Computed values

r²SCAN gives Na and In co-doped wurtzite ZnO (16.7% and 16.7% of cation sites, respectively) (stress-free, Zn32Na8In8O48 SQS supercell, one configuration) (remark: the same calculation in r2SCAN+rVV10 missed its lab check; the gap is narrow, which makes responses unsure) an optical permittivity perpendicular to c of 4.61 and an optical permittivity along c of 4.74.
GGA-PBEsol gives cation-deficient wurtzite Zn0.67Mg0.33O with 4.17% of cation sites vacant to compensate Sc on 8.33% of cation sites (stress-free, Zn26Mg16Sc4O48 SQS supercell, one configuration) (remark: the same calculation in r2SCAN+rVV10 missed its lab check) an optical permittivity perpendicular to c of 3.93 and an optical permittivity along c of 4.05.
HSE predicts that Na and Sc co-doped wurtzite ZnO (8.33% and 8.33% of cation sites, respectively) (stress-free, Zn40Na4Sc4O48 SQS supercell, one configuration) (remark: the same calculation in r2SCAN+rVV10 missed its lab check) has an optical permittivity perpendicular to c of 3.58 and an optical permittivity along c of 3.64.
LDA predicts that ZnO (wurtzite), Cd content 25% of cation sites ((0001) film, 0% biaxial strain, one Zn36Cd12O48 SQS) (remark: the same calculation in r2SCAN+rVV10 missed its lab check; the gap is narrow, which makes responses unsure) has an optical permittivity perpendicular to c of 6.52 and an optical permittivity along c of 6.30.
r²SCAN+rVV10 predicts that cation-deficient wurtzite ZnO with 2.08% of cation sites vacant to compensate Sn on 2.08% of cation sites (stress-free, Zn46SnO48 SQS supercell, one configuration) (remark: this method missed its lab check) has an optical permittivity perpendicular to c of 4.43 and an optical permittivity along c of 4.47.
LDA gives wurtzite AlN with Ca on 25% of the cation sites and Sn on 25% of the cation sites (stress-free, one quasi-random Al24Ca12Sn12N48 cell) (remark: the same calculation in r2SCAN+rVV10 missed its lab check; the gap is narrow, which makes responses unsure) an optical permittivity perpendicular to c of 5.79 and an optical permittivity along c of 6.07.